{"formula": "GdNbO4", "sg": "I41/a", "case": "(101) surface, 9.4 Å film", "xc": "DFT-r2SCAN", "electron affinity [eV]": 1.58}